Simulation summary

Formula  Case  Method  Remark  Shortest C(adsorbate)-Ti(surface) bond length [angstrom]
HfCp(NMe2)3 adsorbed on bare TiN(111), ending in Ti  intact molecule, surface coverage 0.68 nm^-2  rev-vdW-DF2  partly dissociated, with a bond stretched by over 18%; at best metastable, as a reacted form is lower in r2SCAN+rVV10  2.06
InMe3 adsorbed on bare C54-TiSi2(001)  intact molecule, surface coverage 0.64 nm^-2  optB88-vdW  the thin slab distorts; the surface is metastable, as it has a lower form; at best metastable, as a reacted form is lower in r2SCAN+rVV10  2.30